Simulation summary

zirconium oxide (ZrO) in C2/m | r2SCAN | average distance from Zr to its 4 nearest neighbors: 2.247 Å